First-principles data

crystal; symmetry; case; theory; result
Er2PdAg; P4/mmm; -; DFT (PBEsol); enthalpy of formation -0.63 eV per atom
MgCd4SSe4; R3m; on the lattice of MgZn4SSe4; DFT (r2SCAN); theoretical smallest valence-to-conduction band gap at the same k-point 1.717 eV
BaLiP; No. 63; -; DFT (PBEsol); "Voigt–Reuss–Hill shear modulus 31.06 GPa; modulus of elasticity (Hill average) 75.11 GPa; isotropic Poisson ratio (VRH) 0.209; polycrystalline longitudinal sound velocity 4.635 km/s; transverse acoustic velocity vT in polycrystalline form 2.811 km/s; θD from elastic constants 317.6 K"
Pt₂Sn₃S₈Se₂; No. 156; -0.5% [112̄0] uniaxial strain; rVV10; mean atomic volume 22.3 Å^3/atom